Computed values

Task: estimate the r2SCAN result for PaO$_{2}$(IO$_{3}$) (Pmn2$_{1}$, #31).
Answer: electronic contribution to the dielectric constant 3.93, wavenumber of the lowest optical phonon at the Γ point 33 cm^-1, highest zone-centre phonon wavenumber with the longitudinal-optical (LO) correction 875 cm^-1, average polar-mode frequency ⟨ω⟩ 140 cm^-1 and lattice contribution to the static permittivity 8.6

Task: estimate the r2SCAN result for alpha-TeO$_{2}$ (P4$_{1}$2$_{1}$2, #92).
Answer: averaged effective mass of the heavier carrier type (electron or hole) 2.39 m_0 and heavier-to-lighter carrier mean effective mass ratio 2.21